Within r²SCAN, a regular Hf–O bond near the HfO2/Si(001) interface (1.7 Å into the amorphous HfO2 from interface 1, the upper (001) face of Si against HfO2, total charge 0, reaction: Hf-O + NH3 → Hf-NH2 + H-O) (remark: one path at one site in one model; the bonds that change differ from those named; only H's modes are counted; not checked against measurements) is found to have a zero-point energy correction to the forward activation energy, with hydrogen of -0.055 eV, a ZPE correction to the forward barrier (D) of -0.039 eV, a ZPVE correction to the reverse reaction barrier with H of -0.032 eV, a ZPVE correction to the reverse reaction barrier with D of -0.022 eV, a zero-point energy correction to the reaction energy, with hydrogen of -0.023 eV and a ΔZPE of reaction for D of -0.016 eV.
dissociation of adsorbed Co(CH3N(CH3)CH2CHN(CH3)CH3)Cl2 into adsorbed CoCl2 and adsorbed CH3N(CH3)CH2CHN(CH3)CH3 on Co(0001) was studied in rev-vdW-DF2, where its ΔE_ZPE‡ for the forward reaction equals -0.02 eV.